First-principles data

DFT-r2SCAN gives La substituting for Sr (site 2 of 2) in Sr2ZnAl3 [Cm] (1 in 8) an energy of substitution of -0.70 eV.